Q: What does r2SCAN meta-GGA give for CsCl-type IrAl?
A: The states at the Fermi level per eV per atom of its element (Ir 5d) is 0.28 and the states at the Fermi level per eV per atom of its element (Al 3p) is 0.063.

Task: estimate the r2SCAN meta-GGA result for LaFe3Al2 in P6/mmm.
Answer: log moment slope with log volume 0.85 and hydrostatic bulk modulus 93.1 GPa

Task: estimate the r2SCAN meta-GGA result for Rh5Ir4Cu in P4/mmm.
Answer: electrons per atom (filled shells, Rh 4d) 8.2, band centre from the Fermi level (filled shells, Rh 4d) -3.25 eV, electrons per atom (filled shells, Ir 5d) 7.8, band centre from the Fermi level (filled shells, Ir 5d) -3.77 eV, electrons per atom (filled shells, Cu 3d) 9.7 and band centre from the Fermi level (filled shells, Cu 3d) -2.70 eV

Q: What does r2SCAN meta-GGA give for YAgAs2 in I4/mmm?
A: The states at the Fermi level per eV per atom of its element (Y 4d) is 0.11, the states at the Fermi level per eV per atom of its element (Ag 4d) is 0.043, the states at the Fermi level per eV per atom of its element (As 4s) is 0.020 and the states at the Fermi level per eV per atom of its element (As 4p) is 0.28.

Q: What does r2SCAN meta-GGA give for Sr2Ni2Cu in Immm?
A: The nearest neighbours (Ni–Ni) is 2.40 Å, the nearest neighbours (Ni–Cu) is 2.47 Å and the nearest neighbours (Sr–Ni) is 3.10 Å.

Q: What does r2SCAN meta-GGA give for Y3IrGa3Si2 in P-62m?
A: The field gradient Vzz (Y) is 2.77 ×10²¹ V/m², the field gradient's asymmetry (Y) is 0.33, the field gradient Vzz (Ga) is -9.59 ×10²¹ V/m², the field gradient's asymmetry (Ga) is 0.33, the quadrupole coupling size (Ga) is 39.6 MHz and the highest NQR line (Ga) is 20.2 MHz.

Task: estimate the r2SCAN meta-GGA result for K2Cu2OsO6 in R-3m.
Answer: cohesive energy with spin-orbit coupling 4.32 eV/atom

Q: What does r2SCAN meta-GGA give for TaFe4In in F-43m?
A: The mean Bader basin volume (Ta) is 15.8 Å³, the mean Bader basin volume (Fe) is 12.6 Å³ and the mean Bader basin volume (In) is 16.5 Å³.

Q: What does r2SCAN meta-GGA give for YCu2Si2 in P4/nmm?
A: The states at the Fermi level per eV per atom of its element (Y 4d) is 0.47, the states at the Fermi level per eV per atom of its element (Cu 3d) is 0.12 and the states at the Fermi level per eV per atom of its element (Si 3p) is 0.32.

Task: estimate the HSE06 hybrid DFT result for Rb3NaMn2O8 in P-3m1.
Answer: sizes of the largest moments within atomic spheres (Mn) 0.80 μB

Q: What does r2SCAN meta-GGA give for HfPdAuIn in F-43m?
A: The electrons per atom (filled shells, Hf 5d) is 3.0, the band centre from the Fermi level (filled shells, Hf 5d) is -2.91 eV, the electrons per atom (filled shells, Pd 4d) is 9.3, the band centre from the Fermi level (filled shells, Pd 4d) is -3.38 eV, the electrons per atom (filled shells, Au 5d) is 9.5 and the band centre from the Fermi level (filled shells, Au 5d) is -5.58 eV.

Task: estimate the r2SCAN meta-GGA result for VNi4Ga3 in P4/mmm.
Answer: states at the Fermi level 0.53 per eV per atom

Task: estimate the r2SCAN meta-GGA result for SrPdZnSn2 in P4/nmm.
Answer: electrons per atom (filled shells, Sn 5p) 3.3 and band centre from the Fermi level (filled shells, Sn 5p) -2.64 eV

Q: What does HSE06 hybrid DFT give for NiOTe in P4/nmm?
A: The calculated band gap is 0.00 eV.

Task: estimate the r2SCAN meta-GGA result for La2Co2AlC in Immm.
Answer: net magnetic moment 0.00 μB/atom

Task: estimate the r²SCAN+rVV10 result for RbNaZn2Br6 in C2/c.
Answer: distance to the next valence band 0.00 eV

Task: estimate the r²SCAN+rVV10 result for Ba2MnScS5 in Cmc21.
Answer: mean spins with what they induce (Mn) 4 μB

Task: estimate the r2SCAN meta-GGA result for WP2 in Cmc21.
Answer: resistivity times mean free path along worst axis 74.2 ×10⁻¹⁶ Ω m²

Task: estimate the r2SCAN meta-GGA result for CaGe(BO3)2 in C2/c.
Answer: electrons per atom (filled shells, O 2p) 5.0 and band centre from the valence band top (filled shells, O 2p) -2.84 eV

Task: estimate the r2SCAN meta-GGA result for MnCo3 in P-6m2.
Answer: reflectance (450 nm) 59 %, reflectance (550 nm) 63 %, reflectance (633 nm) 63 % and reflectance (650 nm) 64 %

Q: What does r²SCAN+rVV10 give for CdSnSbAs in I212121?
A: The bulk modulus is 50 GPa.

Q: What does r2SCAN meta-GGA give for RuZn2Ga in P21/m?
A: The reflectance (450 nm) is 43 %, the reflectance (550 nm) is 47 %, the reflectance (633 nm) is 50 % and the reflectance (650 nm) is 50 %.

Task: estimate the r²SCAN+rVV10 result for Cs3CuCl5 in Ibam.
Answer: hole mass (along c) 4.3 m_e, hole mass (along b) 4.5 m_e and hole mass (along a) 14 m_e

Task: estimate the r²SCAN+rVV10 result for C8H5ClO3 in P21/c.
Answer: electron mass (along b) 4.7 m_e and electron mass (at 4° from c) 40 m_e